DFT results

Crystal	Space group	Method	Result
RuIrSi2	Cm	r2SCAN	real part of the dielectric function at 633 nm 11; dielectric loss factor ε″ at 633 nm wavelength 13
orthorhombic Ba6Au2P	No. 58	r2SCAN	mean atomic volume 49.0 A^3/atom
Eu2YTaO7	Cmcm	r2SCAN	VB effective density of states at 300 K 9.3e+19 per cm³; spacing between the uppermost valence band and the next one of like spin 0.14 eV; energy separation between the spin-up and spin-down valence-band maxima 0.90 eV
monoclinic Cs2BeO2	No. 12	r2SCAN shifted to the HSE06 gap	long-wavelength refractive index 1.71; high-frequency relative permittivity 2.94; real refractive index (589 nm) 1.75; long-wavelength Δn 0.081; Δn at 589 nm 0.099; Abbe number (νd) 32
orthorhombic La5In2Te2	No. 64	r2SCAN+rVV10	spin contribution to the total magnetic moment with SOC 2.75 μB per formula unit
tetragonal PtRuO4	No. 109	r2SCAN	spacing between the uppermost valence band and the next one of like spin 0.19 eV
rhombohedral SrNiPd2In4	No. 166	r2SCAN	In 5p PDOS per atom integrated over occupied states 2.2; mean energy of the filled indium 5p states measured from the Fermi level -3.02 eV
NaLiCdTe2	P3m1	r2SCAN+rVV10	mean atomic volume 28.1 A^3/atom
rhombohedral BiScO3	No. 160	r2SCAN	energy above hull (E_hull) 47 meV/atom; E_coh 5.49 eV per atom; density 6.83 g/cm^3; ΔEf with SOC -2.443 eV per atom
cubic Zr3Al3C	No. 227	r2SCAN	plasma frequency 2.12 eV; √⟨v_F²⟩ 1.94 ×10⁵ m/s; ρ·λ 23.4 ×10⁻¹⁶ Ω m²
rhombohedral Na3Bi3PaSe8	No. 166	r2SCAN+rVV10	modulus of the Pa atomic spin moment with SO coupling 0.76 μB
triclinic MgIn2(BO3)2	No. 2	r2SCAN	modulus of rigidity 39.9 GPa; E 105 GPa; Poisson's ratio (μ) 0.31; density 4.70 g/cm^3; B 77.7 GPa; universal anisotropic index 2.0
trigonal Cs3RbAu6S5	No. 157	r2SCAN+rVV10	electron DOS effective mass 1.2 m₀; effective DOS Nc (T = 300 K) 3.2e+19 per cm³; energy separation to the next conduction band 0.44 eV; effective mass (holes) 3.6 m₀; density-of-states mass md* for holes 5.4 m₀; VB effective density of states at 300 K 3.2e+20 per cm³
triclinic RbAuI6	No. 2	r2SCAN+rVV10 shifted to the HSE06 gap	long-wavelength refractive index 2.65; high-frequency relative permittivity 7.03; real refractive index (589 nm) 3.69; long-wavelength Δn 0.424; Δn at 589 nm 0.974; energy at which direct absorption first reaches 1 per micrometre 1.67 eV
cubic Cr3RhN	No. 221	r2SCAN	EFG tensor eigenvalue Vzz for Cr -5.17 ×10²¹ V/m²; Cr-site field-gradient asymmetry parameter 0.18; Cr quadrupolar coupling constant CQ (absolute value) 18.8 MHz; maximum chromium nuclear quadrupole resonance (NQR) frequency 9.43 MHz; EFG tensor eigenvalue Vzz for Rh 0.91 ×10²¹ V/m²; Rh-site field-gradient asymmetry parameter 0.00
cubic Mg7Au	No. 225	r2SCAN	mean atomic volume 20.7 A^3/atom